First-principles data

[r²SCAN] Ca2CuIn3 (Cm) (remark: metallic, and in good metals electrons carry most of the heat): bulk over shear modulus = 1.73, longitudinal sound speed = 4.01 km/s, transverse sound speed = 2.29 km/s, mean sound speed = 2.55 km/s, Debye temperature = 260 K, minimum lattice thermal conductivity = 0.56 W/(m K)
[HSE06] Ta2Mo2O11 (R-3m): calculated least direct gap = 4.06 eV, calculated band gap with spin-orbit coupling = 3.94 eV, calculated least direct gap with spin-orbit coupling = 3.94 eV